Crystal  Space group  System  Method  Result
C4H12Br4FeAs  F-43m  at 2 GPa  r2SCAN+D3(BJ)  mean atomic volume 13.1 Å3/atom
LaNiSnGe2  I4mm  -  PBEsol  enthalpy of formation -0.61 eV per atom